Simulation summary

Calculations on a Ga atom occupying a Mo lattice site (Ga_Mo) in hexagonal molybdenum phosphide (space group P-6m2) with r2SCAN yield a Bader charge of Ga of 0.81 e, a magnetic moment of Ga of 0 μB, a relaxation volume of 4.6 Å³, a shortest Ga-P distance of 2.52 Å and a shortest Ga-Mo distance of 3.18 Å. Calculations on interstitial Ag in wurtzite GaN (space group P63mc) (charge +1) with r2SCAN yield a Bader charge of Ga (mean over 4 atoms 3.3 Å from the defect's centre) of 1.60 e, a Bader charge of N (mean over 2 atoms 3.5 Å from the defect's centre) of -1.59 e and a Bader charge of Ga (one atom 3.6 Å from the defect's centre) of 1.60 e. With r2SCAN, we obtain for a Zn–Si defect pair (Zn_Ga–Si_Ga) in gallium(III) arsenide (defect charge of 0) a Bader charge of Ga (mean over 4 atoms 5.3 Å from the defect's centre) of 0.67 e and a Bader charge of Ga (one atom 6.0 Å from the defect's centre) of 0.67 e. With r2SCAN, we obtain for a Cl atom occupying a P lattice site (Cl_P) in gallium(III) phosphide (charge 0, atom: Ga with 3 P at 2.37 to 2.65 Å, 1 Ga at 2.71 Å and 1 Cl at 2.90 Å, 2.9 Å from the defect) a Bader charge of Ga (ground state) of 0.62 e and a change in the Bader charge of Ga (from the perfect crystal) of -0.18 e. Calculations on a Ga atom (in CH2Ga; bonded to C, and to 3 O of the surface) of the adsorbed product of the step O-GaMe2* → O-Ga(CH2)* + CH4 (earlier: GaMe3 binds at O-H and loses Me as CH4) on hydroxyl-covered β-Ga2O3(010) slab with 5.8 terminal and 5.8 bridging OH per nm² of surface (coverage = 0.73/nm2) with r2SCAN on r2SCAN+rVV10 geometries (remark: the product may have lower forms) yield a Bader charge of Ga (ground state) of 1.61 e, a Bader charge of Ga (with the core hole, counting its charge) of 1.94 e and an adsorbate's gain of Bader electrons with the core hole (which overstates the charge transfer) of 0.47. Calculations on Ga migration by the vacancy mechanism in HfC (space group Fm-3m) (on Hf's site, paired with a vacancy of Hf) with r2SCAN yield a Bader charge of Ga (at the transition state) of 1.10 e, a magnetic moment of Ga (at the transition state) of 0 μB, a relaxation volume (at the transition state) of 8.3 Å³ and a shortest Ga-C distance (at the transition state) of 1.96 Å. With r2SCAN, we obtain for Ga interstitial in a-Y2O3 (for q = +3, averaged over cells with only the lowest-energy site of each counted) (remark: a learned potential made the glass) a Bader charge of Ga of 1.92 e and a net spin moment of 0.0 μB. Calculations on Ga interstitial in a-LaAlO3 (total charge +3, sample mean over the set of cells) with r2SCAN (remark: a learned potential made the glass) yield a Bader charge of Ga (at the transition state of migration) of 1.85 e, a net spin moment (at the transition state of migration) of 0.0 μB, a distance from Ga to its nearest atom (at the transition state of migration) of 1.79 Å and a strain energy of the glass (at the transition state of migration) of 8.21 eV. With r2SCAN on r2SCAN+rVV10 geometries, we obtain for a Ga atom (in C6H18ClGaSbSi2; bonded to Cl and Sb, and to 2 O of the surface) of the adsorbed product of the step O-GaCl2* + Sb(SiMe3)3 → O-GaCl(Sb(SiMe3)2)* + SiMe3Cl (earlier: GaCl3 monomer binds at O-H and loses Cl as HCl) on silanol-terminated SiO2 (α-cristobalite, (101) face) with 4.9 single ≡Si–OH sites per nm² (coverage = 0.61/nm2) (remark: the product may have lower forms; less sure, as electrons probably drifted into a level that the hole pulls down) a Bader charge of Ga (with the core hole, counting its charge) of 1.45 e and an adsorbate's gain of Bader electrons with the core hole (which overstates the charge transfer) of 0.20. Calculations on Ga_i migration in tetragonal dimolybdenum nitride (space group I41/amd) with r2SCAN yield a Bader charge of Ga (at the transition state) of -0.17 e, a magnetic moment of Ga (at the transition state) of 0 μB, a relaxation volume (at the transition state) of 21.4 Å³, a shortest Ga-Mo distance (at the transition state) of 2.23 Å and a shortest Ga-N distance (at the transition state) of 2.70 Å. With r2SCAN, we obtain for Ga interstitial in a-ZrO2 (total charge +3, sample mean over the set of cells) (remark: a learned potential made the glass) a Bader charge of Ga (at the start of migration) of 1.97 e, a net spin moment (at the start of migration) of 0.0 μB, a distance from Ga to its nearest atom (at the start of migration) of 1.85 Å and a strain energy of the glass (at the start of migration) of 4.89 eV.